{"formula": "F-43m SiGe containing 7.3×10²⁰ cm⁻³ of Be_Ge defects (3.12% of Ge sites)", "case": "ordered alloy, periodically repeated neutral dopants, lattice constants fixed at the undoped r2SCAN values, no SOC", "xc": "HSE06 on r2SCAN geometries", "remark": "this method missed its lab check", "computed change in Eg on adding as many holes to the undoped host in jellium [eV]": -0.012, "hole optical mass in the jellium-doped pure host at equal carrier density [m₀]": 0.345, "unscreened plasma energy of the undoped host at the same hole concentration with a jellium background [eV]": 2.42}
{"formula": "B-precovered Mo(110) (23.2 B per nm²) with adsorbed CH3C(CH2)CH3", "case": "cell cross-section 1.12 nm^2", "xc": "RPBE//rev-vdW-DF2", "remark": "the same calculation in rev-vdW-DF2 missed its lab check on clean surfaces", "adsorption energy, with more negative values meaning stronger binding [eV]": -0.40, "change in adsorbate binding energy from the clean surface (positive = weakened, negative = strengthened) [eV]": -0.03}
{"formula": "Ag substituted for one Ti atom 4.2 Å below the TiN(100) surface", "xc": "r2SCAN+rVV10 on rescaled rev-vdW-DF2 geometries", "remark": "the same calculation in rev-vdW-DF2 missed its lab check on pure metals", "substitution energy of Ag for Ti relative to bulk Ag and bulk Ti [eV]": 6.80}
{"formula": "TiN(001)/a-Al2O3/TiN(001) (+5.2 O/nm²)", "case": "Ti atom (bonded to 5 N at 1.93 to 2.14 Å; 2.3 Å from the defect's centre; 0.3 Å into the electrode from the electrode's outer plane) at an O vacancy (2.1 Å into the amorphous Al2O3 from the electrode's outer plane) in a stack", "xc": "LAK ΔSCF on r2SCAN geometries", "remark": "atoms' shifts narrowly missed their lab check; one small model of the interface; the stack has a lower, rebuilt form", "Ti 2p BE shift vs. the same atom without the defect [eV]": -0.77}
{"formula": "InP (indium phosphide)", "case": "carbon–carbon defect pair (C_{P}–C_{P}), charge +2, atom: C with 1 C at 1.26 Å and 1 In at 2.32 Å, part of the defect", "xc": "PBEsol ΔSCF on r2SCAN geometries", "remark": "such values missed their lab check; one k-point can split like atoms by about 0.3 eV", "C 1s XPS chemical shift vs. C on the P site (q = -1) [eV]": 1.94}
{"formula": "elementary step H2O(ads) + F(ads) → HF(ads) + OH(ads) on η2-CuAl(001) (Al/Cu termination, axes b < c < a)", "xc": "harmonic transition-state theory on r2SCAN+rVV10//rev-vdW-DF2", "remark": "the same calculation in rev-vdW-DF2 missed its lab check on barriers; a lower minimum lies just before the saddle", "log10 k_fwd (s⁻¹ per site, unit coverages) at 200 °C": 2.1, "log10 k_fwd (s⁻¹ per site, unit coverages) at 300 °C": 4.2, "log10 k_fwd (s⁻¹ per site, unit coverages) at 400 °C": 5.7}
{"formula": "bixbyite In2O3", "sg": "Ia-3", "case": "Ga on In's site next to N on O's site, charge 0, spin 1/2, on the In site with 6 O at a mean 2.19 Å, about C1 symmetry, nucleus: N with 1 Ga at 2.00 Å and 3 In at 2.18 to 2.49 Å, part of the defect and with the most spin", "xc": "r2SCAN on HSE06 geometries", "remark": "in a test radical the isotropic part was over 25% off the all-electron value", "isotropic ¹⁴N hfcc [MHz]": 51.4, "axial part b of the ¹⁴N hyperfine interaction (A∥ = a_iso + 2b) [MHz]": 36.8}
{"formula": "thermal ALD of CuAl2 on Al/Cu-terminated θ-CuAl2(101) from [Cu(Me-amd)]2, then Al(CH3)3", "case": "doses: 10 Pa for 2 s then 100 Pa for 10 s, with 5 s purges, Me-amd: N,N'-dimethylacetamidinate", "xc": "a mean-field microkinetic model on r2SCAN+rVV10//rev-vdW-DF2 (worse than guessing on published processes)", "remark": "this model missed its lab check; growth from the precursor alone may be false; the precursor already loosens a ligand as it lands; the model has no sink for the precursor's carbon, so any that stays limits growth; saturation is unsure, as dense layers rebuild the surface; no growth of CuAl2, with solid C favoured; that may be false, as this functional puts deposition too far uphill; the co-reactant alone keeps depositing its own metal; a gap in growth may be false, as a full layer can jam in the model", "net Al growth per cycle at 300 °C [atoms/nm²]": 0.00, "net Cu growth per cycle at 300 °C [atoms/nm²]": 0.00}
{"formula": "(2×2) adatom and rest-atom reconstruction of bare Si(111)", "case": "surface Si atom (bonded to 2 Si, and to O of the adsorbate; 0.3 Å above the adsorbate-free surface's top heavy atom) beside intact adsorbed acetic acid, adsorbate coverage of 0.65 per nm²", "xc": "r2SCAN ΔSCF on r2SCAN+rVV10 geometries", "remark": "the real surface's full reconstruction is left out; at best metastable, as a reacted form is lower; a bond of the surface opens", "Si 2p3/2 binding energy (referenced to the vacuum level of the adsorbate-free surface, calibrated to one measured line) [eV]": 104.65, "XPS chemical shift of Si 2p3/2 from the substrate component [eV]": 0.58, "initial-state contribution to the Si 2p3/2 core-level shift relative to the substrate peak [eV]": 0.85, "final-state (screening) contribution to the Si 2p3/2 binding energy shift from the substrate line [eV]": -0.27}
{"formula": "reaction Hf(N(CH3)2)(NH3)(Cp)* → Hf(NH3)(Cp)* + N(CH3)2* on Hf/N-terminated HfN(100)", "xc": "rev-vdW-DF2", "remark": "this method missed its lab check", "activation energy from the adsorbed reactant [eV]": 1.08}
{"formula": "4H-SiC", "sg": "P63mc, #186", "case": "complex of a substitutional vanadium impurity at the silicon site and hydrogen at an interstitial site, 4H polytype, charge -2, spin 1, on the quasi-cubic site of Si, about Cs symmetry, nucleus: Si with 4 C at 1.84 to 1.96 Å and 1 H at 1.86 Å, 2.97 Å from the atom with the most spin", "xc": "PBEsol on HSE06 geometries", "atomic spin population (Voronoi partitioning) [electrons]": 0.011}
{"formula": "monoclinic ZrO2", "case": "substitutional selenium impurity at the oxygen site (Se_{O}), charge +3, spin 1/2, on the O site with 3 Zr at a mean 2.09 Å, about C1 symmetry, nucleus: O with 3 Zr at 2.07 to 2.18 Å, 2.49 Å from the atom with the most spin", "xc": "HSE06 hybrid DFT", "remark": "this charge is never the stable one", "integrated p spin density inside the atomic PAW sphere [electrons]": 0.113}